At the PBEsol ΔSCF on r2SCAN+rVV10 geometries level, an N atom (in C2H9N2Si; bonded to 2 C and Si) of the adsorbed product of the step N-SiH(NMe2)2* + NH3 → N-SiH(NH2)(NMe2)* + HNMe2 (earlier: SiH(NMe2)3 binds at N-H and loses NMe2 as HNMe2) on β-Si3N4 (0001) facet functionalized with NH2 at 6.0/nm² and NH at 6.0/nm² (at a coverage of 0.67/nm²) (remark: not checked against measurements; the product may have lower forms) shows a core-level N 1s binding-energy shift (relative to N bonded to 2 C and Si in gaseous SiH(NMe2)3) of -1.17 eV.
At the r2SCAN ΔSCF on r2SCAN+rVV10 geometries level, an N atom (in a molecule with no bond to the surface; bonded to 2 C; accepting an H bond from O) of intact adsorbed imidazole on low-cristobalite SiO2 (101) facet terminated by single silanols at 4.9/nm² (at a coverage of 0.61/nm²) (remark: not checked against measurements) shows a core-level N 1s binding-energy shift (relative to N bonded to 2 C in gaseous imidazole) of 0.26 eV, an initial-state part of the N 1s shift (relative to N bonded to 2 C in gaseous imidazole) of 1.13 eV and a final-state (screening) part of the N 1s shift (relative to N bonded to 2 C in gaseous imidazole) of -0.87 eV.
At the HSE06 ΔSCF level, an N atom (bonded to 2 Al at 1.90 to 1.92 Å and 2 Ga at 1.98 to 2.00 Å; 3.2 Å into the Al0.25Ga0.75N from the interface at the N face (000-1) of Al0.25Ga0.75N) in a stack of SiO2 on polar Al0.25Ga0.75N surfaces (remark: atoms' shifts narrowly missed their lab check; one small model of the interface) shows a core-level N 1s binding-energy shift (relative to the mean line inside the Al0.25Ga0.75N) of 0.13 eV.
According to PBEsol ΔSCF on r2SCAN+rVV10 geometries, an N atom (bonded to 3 Si) of intact adsorbed trisilylamine on Mo(110)-(2×1)-O (θ = 1/2, 3-fold hollow sites) (at a coverage of 0.89/nm²) (remark: not checked against measurements; at best metastable, as a reacted form is lower) has a core-level N 1s binding-energy shift (relative to N bonded to 3 Si in gaseous SiH3(NSi2H6), after adding the adsorbate-free surface's work function) of -0.69 eV.
According to r2SCAN ΔSCF on r2SCAN+rVV10 geometries, an N atom (bonded to 2 C and Hf; accepting an H bond from O) of intact adsorbed Hf(NEtMe)4 on hydroxylated monoclinic HfO2(-111) surface (2.3 terminal OH/nm², 2.3 bridging OH/nm²) (at a coverage of 0.76/nm²) (remark: not checked against measurements) has a core-level N 1s binding-energy shift (relative to N bonded to 2 C and Hf in gaseous Hf(NEtMe)4) of -0.18 eV, an initial-state part of the N 1s shift (relative to N bonded to 2 C and Hf in gaseous Hf(NEtMe)4) of 0.92 eV and a final-state (screening) part of the N 1s shift (relative to N bonded to 2 C and Hf in gaseous Hf(NEtMe)4) of -1.10 eV.
According to r2SCAN ΔSCF, N on O's site next to Si on Hf's site in HfZrO4 (Pc) (polar orthorhombic phase, Hf and Zr in alternate (001) planes, charge -1, on the O site with 2 Hf at 2.12 to 2.24 Å and 2 Zr at 2.15 to 2.26 Å, atom: N with 1 Si at 1.67 Å, 2 Zr at 2.21 to 2.27 Å and 1 Hf at 2.23 Å, part of the defect) (remark: such values missed their lab check) has a core-level N 1s binding-energy shift (relative to N on O's site at charge -1) of 0.78 eV, an initial-state part of the N 1s shift (relative to N on O's site at charge -1) of 0.49 eV and a final-state (screening) part of the N 1s shift (relative to N on O's site at charge -1) of 0.29 eV.
According to PBEsol ΔSCF on r2SCAN+rVV10 geometries, an N atom (bonded to 2 C and Hf, and to Zr of the surface; one of 2 alike) of intact adsorbed Hf(NEtMe)4 on pristine monoclinic ZrO2(-111) (at a coverage of 0.75/nm²) (remark: not checked against measurements) has a core-level N 1s binding-energy shift (relative to N bonded to 2 C and Hf in gaseous Hf(NEtMe)4) of -0.19 eV.
At the PBEsol ΔSCF on r2SCAN geometries level, a B monovacancy neighboring a H interstitial defect (V_{B}–H_{i}) in zincblende boron nitride (charge -2, atom: N with 3 B at 1.47 to 1.48 Å, 1.7 Å from the defect) (remark: such values missed their lab check) shows a core-level N 1s binding-energy shift (relative to the perfect crystal) of -3.42 eV.
At the r2SCAN ΔSCF level, a N-on-Al antisite defect (N_{Al}) in aluminum nitride (charge 0, atom: N with 3 Al at 1.80 to 1.81 Å, 3.1 Å from the defect) (remark: such values missed their lab check) shows a core-level N 1s binding-energy shift (relative to the perfect crystal) of -1.71 eV, an initial-state part of the N 1s shift (relative to the perfect crystal) of -1.58 eV and a final-state (screening) part of the N 1s shift (relative to the perfect crystal) of -0.13 eV.
At the r2SCAN ΔSCF on HSE06 geometries level, an N atom (bonded to 2 Si at 1.69 Å with an angle of 133°; 1.6 Å into the amorphous Si3N4 from the interface at the N face (000-1) of GaN) in a stack of Si3N4 on the polar faces of GaN (remark: atoms' shifts narrowly missed their lab check; one small model of the interface; includes this model's interface dipole) shows a core-level N 1s binding-energy shift (relative to the mean line inside the GaN) of -1.09 eV.
At the r2SCAN ΔSCF on r2SCAN+rVV10 geometries level, an N atom (in C2H6N; bonded to 2 C, and to 2 Ga of the surface) of the adsorbed product of the step SiMe3(NMe2) → SiMe3* + NMe2* on bare β-Ga2O3(010) (coverage 0.73 per nm²) (remark: not checked against measurements; the surface is metastable, as it has a lower form; the product may have lower forms) shows a core-level N 1s binding-energy shift (relative to N bonded to 2 C and Si in gaseous SiMe3(NMe2)) of 1.17 eV, an initial-state part of the N 1s shift (relative to N bonded to 2 C and Si in gaseous SiMe3(NMe2)) of 2.95 eV and a final-state (screening) part of the N 1s shift (relative to N bonded to 2 C and Si in gaseous SiMe3(NMe2)) of -1.78 eV.
According to PBEsol ΔSCF on r2SCAN+rVV10 geometries, an N atom (in C2H6N; bonded to 2 C, and to Al and Ru of the surface) of reacted Sn(NMe2)4 (split into C6H18N3Sn (on Al and Ru) and C2H6N (on Al and Ru)) on clean RuAl(110) (at a coverage of 1.00/nm²) (remark: not checked against measurements; other products may be lower) has a core-level N 1s binding-energy shift (relative to N bonded to 2 C and Sn in gaseous Sn(NMe2)4, after adding the adsorbate-free surface's work function) of -0.36 eV.
At the r2SCAN ΔSCF on r2SCAN+rVV10 geometries level, an N atom (bonded to 2 C and Ta; one of 3 alike) of intact adsorbed Ta(NMe2)5 on bare Si(100), with buckled dimers (p(2×2)) (coverage 0.85 per nm²) (remark: not checked against measurements; partly dissociated, with a bond stretched by over 18%; at best metastable, as a reacted form is lower; less sure, as electrons probably drifted into a level that the hole pulls down) shows a core-level N 1s binding-energy shift (relative to N bonded to 2 C and Ta in gaseous Ta(NMe2)5, 1.45, 1.45 and 2.04 Å from its heavy neighbours) of 2.01 eV and a final-state (screening) part of the N 1s shift (relative to N bonded to 2 C and Ta in gaseous Ta(NMe2)5, 1.45, 1.45 and 2.04 Å from its heavy neighbours) of -1.59 eV.
According to HSE06 ΔSCF, an N atom (bonded to 1 Si at 1.91 Å and 3 Ga at 1.97 to 2.17 Å; 5.1 Å from the defect's centre; 0.6 Å into the Al0.25Ga0.75N from the interface at the N face (000-1) of Al0.25Ga0.75N) at an N vacancy (charge +3; 2.3 Å into the amorphous Si3N4 from the interface at the N face (000-1) of Al0.25Ga0.75N) in a stack of Si3N4 on polar Al0.25Ga0.75N surfaces (remark: atoms' shifts narrowly missed their lab check; one small model of the interface; includes a wider rearrangement of the stack) has a core-level N 1s binding-energy shift (relative to the mean line inside the Al0.25Ga0.75N without the defect) of 1.40 eV.
At the r2SCAN ΔSCF on r2SCAN+rVV10 geometries level, an N atom (in C6H14NSi; bonded to 2 C and Si) of reacted SiH3(NiPr2) (split into C6H14NSi (on O and Ru) and 3 × H (on Ru)) on O-precovered Ru(0001) (0.25 ML, hcp sites, 2×2) (at a coverage of 0.99/nm²) (remark: not checked against measurements; other products may be lower) shows a core-level N 1s binding-energy shift (relative to N bonded to 2 C and Si in gaseous SiH3(NiPr2), after adding the adsorbate-free surface's work function) of -0.82 eV, an initial-state part of the N 1s shift (relative to N bonded to 2 C and Si in gaseous SiH3(NiPr2), after adding the adsorbate-free surface's work function) of 1.38 eV and a final-state (screening) part of the N 1s shift (relative to N bonded to 2 C and Si in gaseous SiH3(NiPr2), after adding the adsorbate-free surface's work function) of -2.20 eV.
According to r2SCAN ΔSCF on r2SCAN+rVV10 geometries, an N atom (in C8H24N4Ta; bonded to 2 C and Ta; one of 2 alike) of reacted Ta(NMe2)5 (split into C8H24N4Ta (on Al and O) and C2H6N (on Al)) on clean (0001) face of Al2O3 in the alpha phase (at a coverage of 0.73/nm²) (remark: not checked against measurements; other products may be lower) has a core-level N 1s binding-energy shift (relative to N bonded to 2 C and Ta in gaseous Ta(NMe2)5, the mean over its unlike such atoms) of 0.99 eV, an initial-state part of the N 1s shift (relative to N bonded to 2 C and Ta in gaseous Ta(NMe2)5, the mean over its unlike such atoms) of 1.87 eV and a final-state (screening) part of the N 1s shift (relative to N bonded to 2 C and Ta in gaseous Ta(NMe2)5, the mean over its unlike such atoms) of -0.88 eV.